Computed values

| Compound | Symmetry | Functional | Eu²⁺ emission bandwidth at 300 K [meV] |
|---|---|---|---|
| strontium silicofluoride (SrSiF6) | R-3m | a calculation of Eu²⁺'s light (r2SCAN+U ΔSCF and a learned potential's force constants) | 279 |